When cubic perovskite BaMoO3 (Pm-3m) is calculated with r2SCAN, the density of electronic states g(E) within roughly 0.4 eV on either side of the Fermi level is 0.385 states/eV per atom.